Simulation summary

HSE06+D3 predicts that lanthanum zirconate pyrochlore has an elastic modulus C33 of 298 GPa, an elastic modulus C44 of 100 GPa and an elastic modulus C66 of 100 GPa.
BLYP gives CsCl-type thallium bromide an elastic modulus C33 of 31.0 GPa, an elastic modulus C44 of 1.5 GPa and an elastic modulus C66 of 1.5 GPa. Experiment gives it a C44 of 7.56 GPa (cubic, single crystal, 293 K).